Crystal, Space group, Case, Functional, Remark, Result
MnCrNb2, No. 225, "(110) facet, 10.8 Å film", MGGAC, -, E_vac − EF 4.58 eV
RuY2F2, No. 139, "(100) facet, 5.2 Å film", BEEF-vdW, -, DOS within ~0.2 eV of EF 0.849 states/eV per atom
Bi2AuCd7Pd8, No. 5, -, HSE06, -, calculated bandgap 0.00 eV
1T-vanadium disulfide, -, "F-on-S substitution, 5.56% F", LDA, "doubtful: the cells may differ in a second way, such as a distortion that only some of them made, so their differences needn't come from the stated change", DOS within ~0.4 eV of EF 0.593 states/eV per atom; spin polarisation in the vicinity of the Fermi level -1.64 %; net spin magnetic moment per cell 6.6 μ_B; max. atomic spin moment ms 0.925 μ_B
ZnHg4Se2Te3, No. 44, "(100) facet, 4.4 Å film", PBEsol+D3, doubtful: it includes the strain energy of another functional's geometry, γ_surf 0.41 J m-2
Sc8As4S3, No. 12, "W-on-Sc substitution (next to 2 As and 3 S), 1 in 16", HSE06, -, DOS within ~0.4 eV of EF 0.322 states/eV per atom
PtCo2, No. 139, "(110) facet, 5.6 Å film", r2SCAN, -, magnetic moment per atom 1.50 μB per atom
GaMgSrGe2, No. 119, "neutral Ge vacancy, 25-atom cell", HSE06, -, DOS within ~0.4 eV of EF 0.223 states/eV per atom